Calculated properties

| compound | space group | functional | ΔHf [eV/atom] |
|---|---|---|---|
| orthorhombic AgHgIS | P212121 | r2SCAN+rVV10 | -0.3 |
| orthorhombic Cu2NaNbS4 | Ama2 | r2SCAN | -0.9 |
| K4GeSe4 | P-43n | r2SCAN+rVV10 | -1.2 |
| YZr4N4 | C2/m | r2SCAN | -1.7 |
| monoclinic Al2CuSc2 | C2/m | r2SCAN | -0.4 |
| tetragonal Fe3Ir4 | I4/mmm | r2SCAN | -0.1 |
| orthorhombic NiSn3Y3 | Imm2 | r2SCAN+rVV10 | -0.7 |
| Li2CaGeO4 | I-42m | r2SCAN+rVV10 | -2.5 |
| orthorhombic CdMg3S4 | Pmn21 | r2SCAN | -1.4 |
| cubic CdNi6Y12 | Im-3 | r2SCAN | -0.3 |
| orthorhombic GeHfTe4 | Cmc21 | r2SCAN+rVV10 | -0.5 |
| Fe8Rh | I4/mmm | r2SCAN | -0.1 |
| tetragonal AlBCu2Se4 | I-4 | r2SCAN | -0.5 |
| rhombohedral HgMgTe2 | R3m | HSEsol | -0.6 |
| monoclinic Ca2PSb3Si2 | C2 | r2SCANh | -0.5 |
| ZrAl3-type Pd3In | I4/mmm | r2SCAN | -0.5 |